| Compound | System | Method | Result |
|---|---|---|---|
| gaseous Ti(OMe)4(NHMe2) | - | PBE0-D3(BJ) | shortest Ti-O distance (centre to ligand) 1.811 Å; longest Ti-O distance (centre to ligand) 1.832 Å; Ti-N distance (centre to ligand) 2.330 Å; intrinsic atomic orbital charge on the central Ti 1.53 e; Bader charge on the central Ti 2.34 e |
| gaseous Ti(OMe)4(NCMe) | NCMe: acetonitrile | PBE0-D3(BJ) | shortest Ti-O distance (centre to ligand) 1.766 Å; longest Ti-O distance (centre to ligand) 1.813 Å; Ti-N distance (centre to ligand) 4.017 Å; intrinsic atomic orbital charge on the central Ti 1.50 e; Bader charge on the central Ti 2.32 e |
| gaseous Ti(OMe)4(SMe2) | - | PBE0-D3(BJ) | shortest Ti-O distance (centre to ligand) 1.809 Å; longest Ti-O distance (centre to ligand) 1.832 Å; Ti-S distance (centre to ligand) 2.823 Å; intrinsic atomic orbital charge on the central Ti 1.48 e; Bader charge on the central Ti 2.31 e |
| gaseous Ti(OiPr)4⁺ | doublet, cation of: tetraisopropoxotitanium (TTIP) | ωB97X-D3(BJ) | shortest Ti-O distance (center to ligand) 1.739 Å; longest Ti-O distance (center to ligand) 2.054 Å; smallest O-Ti-O angle 105 degrees; largest O-Ti-O angle 113 degrees |
| gaseous Ti(OMe)3(SMe)⁻ | doublet, anion of: (methanethiolato)trimethoxotitanium | ωB97X-D3(BJ) | shortest Ti-O distance (center to ligand) 1.885 Å; longest Ti-O distance (center to ligand) 1.914 Å; Ti-S distance 2.388 Å; smallest O-Ti-O angle 111 degrees; largest O-Ti-O angle 117 degrees; smallest O-Ti-S angle 104 degrees |